First-principles data

[rev-vdW-DF2] SnI4 on the bare copper (111) surface, coverage 1.14 per nm², reacted: split into SnI2 (on Cu) and 2 × I (on Cu), 2 I-Sn bonds opened: min. d(Sn–Cu), adsorbate Sn to surface Cu = 2.61 Å